compound & space group & case & theory & remark & result \\
\hline
MgCdZn2O4 & I-4m2, tetragonal & - & HSE06 & - & a 4.425 Å; length of lattice vector c 8.669 Å; crystal density 6.485 g/cm³; average nearest-neighbor distance 2.116 Å; min. internuclear distance 2.029 Å \\
BeHgGeSe4 & I-4, tetragonal & Si-for-Ge substitution, 1 in 5 & r²SCAN & - & a 5.709 Å; length of lattice vector c 10.37 Å; mean dopant–neighbour distance over the 4 closest atoms 2.293 Å; relative change in mean atomic volume -0.576 % \\
YScN2 & R3m, rhombohedral & Si-for-N substitution (site 8 of 8), 1 in 24 & r²SCAN & - & a 3.354 Å; length of lattice vector c 65.77 Å; mean dopant–neighbour distance over the 6 closest atoms 2.597 Å; relative change in mean atomic volume 2.675 % \\
ilmenite-type NiTiO3 & - & Fe-for-Ti substitution, 1 in 8 & r²SCAN & not the ground state & a 5.016 Å; length of lattice vector c 13.70 Å; mean dopant–neighbour distance over the 6 closest atoms 1.993 Å; relative change in mean atomic volume -0.556 % \\
Pb2CdSeTe2 & P-3m1 & - & HSE06 & - & a 4.439 Å; length of lattice vector c 10.76 Å \\
Hf2TaMoSi2 & Pmc21 & V substituting for Ta, 1 in 4 & r²SCAN & - & a 3.520 Å; cell length b 8.259 Å; length of lattice vector c 6.910 Å; mean dopant–neighbour distance over the 6 closest atoms 2.595 Å; relative change in mean atomic volume -1.203 % \\
Y2Ir3Rh & R-3m, rhombohedral & Ru-for-Rh substitution, 1 in 4 & r²SCAN & - & a 5.336 Å; length of lattice vector c 13.02 Å; mean dopant–neighbour distance over the 6 closest atoms 2.644 Å; relative change in mean atomic volume 0.063 % \\
SrCoNiP2 & I-4m2, tetragonal & - & PBEsol & - & a 3.798 Å; length of lattice vector c 11.13 Å \\
Ba3Au4Al4 & I-42m, tetragonal & Sr-for-Ba substitution, 1 in 9 & PBEsol & - & a 8.114 Å; length of lattice vector c 8.123 Å; mean dopant–neighbour distance over the 8 closest atoms 3.301 Å; relative change in mean atomic volume -0.611 % \\
YAu2Ga2 & Cmme & Si substituting for Ga (4-fold site), 1 in 12 & r²SCAN & - & a 6.085 Å; cell length b 6.079 Å; length of lattice vector c 10.54 Å; mean dopant–neighbour distance over the 4 closest atoms 2.492 Å; relative change in mean atomic volume -0.458 % \\
ThIr2Ge2 & P4/nmm, tetragonal & - & r²SCAN & - & a 4.254 Å; length of lattice vector c 10.14 Å \\
Ca8BiSb5 & I-4, tetragonal & - & r²SCAN & - & a 9.512 Å; length of lattice vector c 9.477 Å \\
Mg3RhPt2 & P-3m1, trigonal & - & r²SCAN & - & a 4.404 Å; length of lattice vector c 10.78 Å; crystal density 10.38 g/cm³; average nearest-neighbor distance 2.680 Å; min. internuclear distance 2.669 Å \\
Cs4Sb2O5 & Cm, monoclinic & - & HSE06 & - & a 10.84 Å; cell length b 7.009 Å; length of lattice vector c 8.210 Å; crystal density 4.611 g/cm³; average nearest-neighbor distance 2.334 Å; cell angle beta (conventional cell) 99.14 degrees \\
ZrSn2PtS8 & C2/m, monoclinic & Bi-for-Sn substitution, 1 in 4 & r²SCAN & - & a 12.57 Å; cell length b 7.496 Å; length of lattice vector c 7.147 Å; mean dopant–neighbour distance over the 6 closest atoms 2.713 Å; relative change in mean atomic volume 2.326 % \\
W3Sn & Pm-3n, cubic & - & r²SCAN & - & a 5.117 Å; crystal density 16.61 g/cm³; average nearest-neighbor distance 2.634 Å; mean nearest-neighbour (NN) distance of tungsten for a coordination number of 14 2.974 Å \\